DFT results

- phosphosilicate glass (PSG) with P:Si = 1:8 (Si₃₂P₄O₇₄ model), reaction P=O + HCl → P(Cl)-OH of one molecule with one P=O bond, at one 1.45 Å bond picked as typical, with the attacked P bonded to O at 1.45, O at 1.57, O at 1.57 and O at 1.58 Å, and the double bond's O to 1 P: rev-vdW-DF2 on r2SCAN+rVV10 geometries (remark: not checked against measurements; the glass is a bond-switching model) energy of the pre-reaction complex relative to the gas-phase molecule and the bare glass -0.09 eV
- organosilicate glass (SiCOH) with one methyl group to three Si (modelled as Si30C10O55H30), reaction Si-O + H2S → Si-SH + H-O of one molecule with one Si-O bond, at one 1.63 Å bond picked for a low transition state, with the attacked Si bonded to 4 O, and the leaving O to 2 Si at an angle of 126° to the bond: PBE0-D3(BJ) on r2SCAN+rVV10 geometries (remark: not checked against measurements; the glass is a bond-switching model) energy of the pre-reaction complex relative to the gas-phase molecule and the bare glass -0.48 eV
- amorphous-phase Si₂N₂O, reaction Si-N + CH3OH → Si-OCH3 + H-N of one molecule with one Si-N bond, at one 1.75 Å bond picked as typical, with the attacked Si bonded to 1 O and 3 N, and the leaving N to 3 Si at angles of 87° and 134° to the bond: PBE0-D3(BJ) on r2SCAN+rVV10 geometries (remark: not checked against measurements; a learned potential made the glass; other bonds change too) energy of the pre-reaction complex relative to the gas-phase molecule and the bare glass -0.65 eV
- amorphous-phase As₂Se₃, reaction Se-Se + HCl → Se-Cl + H-Se of one molecule with one Se-Se bond, at one 2.36 Å bond picked for a low transition state, with the attacked Se bonded to 1 Se and 1 As, and the leaving Se to 1 Se and 1 As at an angle of 99° to the bond: PBE0-D3(BJ) on r2SCAN+rVV10 geometries (remark: not checked against measurements; a learned potential made the glass) energy of the pre-reaction complex relative to the gas-phase molecule and the bare glass 0.11 eV
- amorphous SiO2 with one OH group to six Si (modelled as Si36O75H6), reaction Si-OH + H2S → Si-SH + H2O of one molecule with one Si-OH bond, at one 1.61 Å bond picked for a low transition state, with the attacked Si bonded to 4 O, and the leaving O to 1 H and 1 Si at an angle of 125° to the bond: rev-vdW-DF2 on r2SCAN+rVV10 geometries (remark: not checked against measurements; the glass is a bond-switching model) energy of the pre-reaction complex relative to the gas-phase molecule and the bare glass -0.33 eV
- amorphous-phase Y₂Si₂O₇, reaction Y-O + NH3 → Y-NH2 + H-O of one molecule with one Y-O bond, at one 2.3 Å bond picked as typical, with the attacked Y bonded to 7 O, and the leaving O to 1 Si and 3 Y at angles of 98°, 105° and 129° to the bond: rev-vdW-DF2 on r2SCAN+rVV10 geometries (remark: not checked against measurements; a learned potential made the glass; the search is unsure in glasses with a metal) energy of the pre-reaction complex relative to the gas-phase molecule and the bare glass 0.03 eV
- amorphous-phase ZrSiO₄, reaction Si-O + NH3 → Si-NH2 + H-O of one molecule with one Si-O bond, at one 1.67 Å bond picked for a low transition state, with the attacked Si bonded to 4 O, and the leaving O to 1 Si and 2 Zr at angles of 98° and 105° to the bond: PBE0-D3(BJ) on r2SCAN+rVV10 geometries (remark: not checked against measurements; a learned potential made the glass; other bonds change too; the search is unsure in glasses with a metal) energy of the pre-reaction complex relative to the gas-phase molecule and the bare glass -1.07 eV
- borosilicate glass (BSG) with 4 B atoms per 15 Si atoms (Si₃₀B₈O₇₂ cell), reaction Si-O + HCl → Si-Cl + H-O of one molecule with one Si-O bond, at one 1.62 Å bond picked as typical, with the attacked Si bonded to 4 O, and the leaving O to 2 Si at an angle of 130° to the bond: PBE0-D3(BJ) on r2SCAN+rVV10 geometries (remark: not checked against measurements; the glass is a bond-switching model) energy of the pre-reaction complex relative to the gas-phase molecule and the bare glass 0.67 eV